{"formula": "rock salt GaN with Ca on 25% of the cation sites and Zr on 25% of the cation sites", "case": "stress-free, one quasi-random Ga24Ca12Zr12N48 cell", "xc": "DFT (PBEsol)", "remark": "the same calculation in HSE06 missed its lab check", "calculated Eg (counting any defect levels) [eV]": 1.61}